DFT results

bilayer Hf2PTe2 was studied in r²SCAN+rVV10 (remark: this method failed a lab check: work of separation), where its work of separation equals 0.349 J/m².